DFT-PBEsol gives WNbMo₂ (Fm3̄m, cubic) a lowest optical phonon at the zone centre (negative if imaginary) of 187.1 cm⁻¹ and an electrons' mean free path at 300 K of 16.62 nm.